Ca2NI (space group P63/mmc) (at 1 GPa) was studied in PBEsol (remark: without LO-TO splitting), where its maximum zone-center phonon frequency (no LO-TO splitting) equals 470 cm^-1.

La2SeF2Cl2 (space group R-3m) was studied in r2SCAN+D3(BJ) (remark: without LO-TO splitting), where its maximum zone-center phonon frequency (no LO-TO splitting) equals 323 cm^-1.

Sn3CuO4 (space group Amm2) was studied in LDA (remark: without LO-TO splitting), where its maximum zone-center phonon frequency (no LO-TO splitting) equals 549 cm^-1.

Within PBEsol, AuCaSb (space group P63mc) (ε_[1-100] = -1.2%, uniaxial) (remark: without LO-TO splitting) is found to have a maximum zone-center phonon frequency (no LO-TO splitting) of 218 cm^-1.

Within SevenNet-0 (machine-learned potential), CuNiBa2 (space group R3m) (remark: without LO-TO splitting) is found to have a maximum zone-center phonon frequency (no LO-TO splitting) of 130 cm^-1.

CuZn2CoMg2 (space group C2/m) was studied in HSE06 (remark: without LO-TO splitting), where its maximum zone-center phonon frequency (no LO-TO splitting) equals 304 cm^-1.

Ga3AlCu2O8 (space group R-3m) was studied in MACE-MPA-0 (machine-learned potential) (remark: without LO-TO splitting), where its maximum zone-center phonon frequency (no LO-TO splitting) equals 604 cm^-1.

Within SevenNet-0 (machine-learned potential), GaPOS3 (space group P1) (remark: without LO-TO splitting) is found to have a maximum zone-center phonon frequency (no LO-TO splitting) of 875 cm^-1.